Calculated properties

Task: estimate the HSE06-D3(BJ)//r2SCAN+rVV10 result for the etch step (*N)2(*NH)SiF + ClF3(g) → (*N)2SiF2 + *NH(ClF2) (ClF3 breaking the Si-N back bond (to *NH)) on β-Si3N4(0001) surface with 6.0 NH2 and 6.0 NH groups per nm² (periodic surface cell, 1.50 nm² in area) (remark: not checked against measurements; other bonds change too).
Answer: energy change of reaction from isolated reactants to product, best site found 1.55 eV

Task: estimate the optB88-vdW//rev-vdW-DF2 result for the dissociation of adsorbed AlHCl2 into adsorbed AlHCl and Cl on Ir(111) (remark: this method puts whole depositions too far uphill; a bond is so stretched that an adsorbate may be little more than its pieces).
Answer: ΔE of reaction with adsorbates at infinite separation 0.15 eV

Q: What does r2SCAN+rVV10//rev-vdW-DF2 give for AlH3Br_ads → AlH3_ads + Br_ads on aluminum-terminated Al3Ti(110) (remark: this method puts whole depositions too far uphill)?
A: The ΔE of reaction with adsorbates at infinite separation is 0.12 eV.

Task: estimate the optB88-vdW//rev-vdW-DF2 result for NO* + * → N* + O* on Si-terminated CoSi2(111), with * a surface site (remark: not checked against measurements; the surface itself rearranges).
Answer: ΔE of reaction with adsorbates at infinite separation -1.45 eV